Computed values

compound; symmetry; system; method; remark; result
BiScTe3; R3m; 2D sheet, 2L; PET-OMAD-S+D3(BJ) (machine-learned potential); -; energy of cleavage 0.89 J/m^2
IrMoO6; P4/mnc; Os(Ir), 1-in-4 replacement; MS-PBEl; -; D(E) averaged from about 0.4 eV below to about 0.4 eV above EF 0.342 states/eV per atom
Sc2Ru3Al; Cmmm; (100) surface, 4.3 Å film; HSE06; -; calculated bandgap energy 0.00 eV
full-Heusler Ru2TiGe; -; -; TASK; -; calculated bandgap energy 0.21 eV
TlAuS2; P4/mbm; (100) slab, film 3.7 angstroms in thickness; PBEsol; -; conduction band minimum below the vacuum level 4.76 eV
AlGa4In3N8; Pm; In(i)[0], 32-atom cell, μi = μi(pure element); HSE06; doubtful: it includes the strain energy of another functional's geometry; defect formation enthalpy ΔHf 7.01 eV
MnPt2Ni9; P-3m1; -; r2SCAN; -; "D(E) averaged from about 0.4 eV below to about 0.4 eV above EF 0.850 states/eV per atom; degree of spin polarisation around EF -59.13 %; largest single-site spin moment (m_max) 3.739 μB"
HfBa2S2Se2; I4/mmm; (001) slab, film 16.2 angstroms in thickness; LDA; -; E_vac − E_VBM 4.89 eV
Pb4S3Se; P-1; As substituting for Se, 1 in 4; r2SCAN; doubtful; "total magnetization of the cell 0.166 μB; largest single-site spin moment (m_max) 0.027 μB"
Nb8ReWMo2; C2/m; -; PBEsol; -; average volume per atom 16.6 Å³/atom
CdPdCa; Pnma; (100) slab, film 10.8 angstroms in thickness; optB88-vdW; doubtful: it includes the strain energy of another functional's geometry; surface energy per unit area 1.22 J/m^2
RuSeTe; P2_1/c; P(Te), 1-in-8 replacement; r2SCAN; -; substitution energy 0.52 eV
RhIr2; Immm; (001) slab, film 8.1 angstroms in thickness; optB86b-vdW; -; electron work function 5.10 eV
Ni2Fe3; Pmna; (100) slab, film 8.0 angstroms in thickness; LDA; -; net magnetization 1.87 μB per atom
Al2AgLiS4; I-4; P(S), 1-in-16 replacement; PBEsol; -; substitution energy 2.54 eV
BaBiO3; R3; neutral Bi vacancy (site 1 of 2), 30-atom cell; PBEsol; doubtful; "total magnetization of the cell 0.126 μB; largest single-site spin moment (m_max) 0.459 μB"